Computed values

compound, system, theory, remark, result
(103)[010] symmetric tilt grain boundary in C11b MoSi2, "pulled along its normal at 0 K with the lateral lattice held, 36-site bicrystal 3.2 Å across at its narrowest with boundaries 12 Å apart, 450 eV cutoff, strain counted from the clean bicrystal's length", r²SCAN, not fully relaxed, maximum void radius (center to nearest nucleus) at 15% strain 2.5 angstrom; largest in-plane relative displacement of adjacent atoms at 15% strain 1.0 angstrom
the (10-15)[1-210] symmetric tilt grain boundary in hcp Ru, "pulled along its normal at 0 K with the lateral lattice held, 60-site bicrystal 2.7 Å across at its narrowest with boundaries 12 Å apart, 450 eV cutoff, strain counted from the clean bicrystal's length", r²SCAN, not fully relaxed, maximum void radius (center to nearest nucleus) at 18% strain 3.1 angstrom; largest in-plane relative displacement of adjacent atoms at 18% strain 2.8 angstrom